DFT results

At the DFT (r2SCAN) level, Na<sub>5</sub>Au<sub>3</sub>O<sub>2</sub> (P4/mmm) shows an energy of formation of -0.82 eV/atom.

At the DFT (r2SCAN) level, K2Ti2O5 (C2/m) shows an energy of formation of -2.91 eV/atom.

According to DFT (PBE), Rh4Pt4B (I4/mmm) has an energy of formation of -0.05 eV/atom.

When SiC (cubic, beta, F-43m) is measured, the formation enthalpy is -65.3 kJ/mol (298.15 K). At the DFT (r2SCAN) level, carborundum (Cmc2<sub>1</sub>) shows an energy of formation of -0.22 eV/atom.

At the DFT (r2SCAN) level, NpPS (P21/m) shows an energy of formation of -1.63 eV/atom.

According to r2SCAN+rVV10, AcPtSb (P6<sub>3</sub>mc) has an energy of formation of -1.25 eV/atom.

According to DFT (r2SCAN), LiCeNi<sub>4</sub>As<sub>4</sub> (Pmma) has an energy of formation of -0.63 eV/atom.

According to DFT (r2SCAN), WReB<sub>2</sub> (Amm2) (non-spin-polarized) has an energy of formation of -0.22 eV/atom.

At the DFT (r2SCAN) level, Cs<sub>2</sub>PtSn (Cmcm) shows an energy of formation of -0.25 eV/atom.

At the DFT (r2SCAN) level, YTi<sub>2</sub>Te<sub>4</sub> (C2/m) shows an energy of formation of -1.11 eV/atom.

According to DFT (PBE), Co<sub>5</sub>Sc<sub>2</sub>O<sub>12</sub> (P-1) has an energy of formation of -1.63 eV/atom.

At the DFT (r2SCAN) level, La<sub>3</sub>GdO<sub>6</sub> (P-3m1) shows an energy of formation of -3.67 eV/atom.

According to hybrid DFT (HSE06), Na<sub>2</sub>C<sub>2</sub>O<sub>5</sub> (Amm2) has an energy of formation of -1.61 eV/atom.

At the DFT (r2SCAN) level, SrCaMnSb<sub>2</sub> (Cc) shows an energy of formation of -0.95 eV/atom.

According to DFT (r2SCAN), Na2MgSiO4 (Pc) has an energy of formation of -2.67 eV/atom.

At the r2SCAN+U level, CrRuSbO<sub>6</sub> (P4<sub>2</sub>nm) shows an energy of formation of -1.75 eV/atom.

According to DFT (r2SCAN), Heusler MgPd<sub>2</sub>In has an energy of formation of -0.70 eV/atom.

At the r2SCAN+rVV10 level, PbCl2-type barium bromochloride shows an energy of formation of -2.75 eV/atom.

According to r2SCAN+U, NiVF<sub>8</sub> (C2/m) has an energy of formation of -2.30 eV/atom.

According to DFT (PBE), ThURh6 (Fm-3m, No. 225) has an energy of formation of -0.68 eV/atom.

According to r2SCAN+rVV10, Cs<sub>5</sub>K<sub>4</sub>As<sub>3</sub> (P-3m1) has an energy of formation of -0.47 eV/atom.

As measured, B2O3 (phase not stated) has a formation enthalpy of -1272.8 kJ/mol (298 K, crystalline). At the DFT (r2SCAN) level, boric oxide (Cc) shows an energy of formation of -2.50 eV/atom.

At the DFT (PBE) level, NaCl-type vanadium monohydride shows an energy of formation of -0.16 eV/atom.

At the r2SCAN+D3 level, barium tellurite (P2<sub>1</sub>/m) shows an energy of formation of -2.16 eV/atom.

At the r2SCAN+U level, Bi<sub>2</sub>NiGaO<sub>6</sub> (P4mm) shows an energy of formation of -1.38 eV/atom.

According to DFT (r2SCAN), Zr<sub>3</sub>Pd (I-42m) has an energy of formation of -0.33 eV/atom.

Experiment gives Fe3O4 (Fd-3m) a formation enthalpy of -1118.4 kJ/mol. At the r2SCAN+U level, ferrosoferric oxide (P2<sub>1</sub>/m) shows an energy of formation of -1.61 eV/atom.

According to DFT (r2SCAN), Cs4Al6O11 (C2/m) has an energy of formation of -2.88 eV/atom.

According to r2SCAN+rVV10, EuIBr (Pnma) has an energy of formation of -2.12 eV/atom.

At the DFT (r2SCAN) level, Mn<sub>2</sub>ZrN<sub>4</sub> (Fd-3m) shows an energy of formation of -0.80 eV/atom.

According to DFT (r2SCAN), BaNi<sub>3</sub>In<sub>4</sub>Ga (P6/mmm) has an energy of formation of -0.36 eV/atom.

At the DFT (r2SCAN) level, Hg3Cd2O4 (C2/m) shows an energy of formation of -0.75 eV/atom.